Compound, Functional, Length of the newly formed Al–Si bond in the first product [Å], First-product Mayer bond order for the newly created Al–Si bond, Hirshfeld charge q(Al) in the first product [e], new H–F bond length in the second product [Å], Second-product Mayer bond order for the newly created H–F bond
gas-phase conversion of AlF3 to Al(SiHCl2)F2 via silylation by SiH2Cl2 with release of HF, ωB97X-D3(BJ), 2.42, 0.89, 0.64, 0.93, 0.97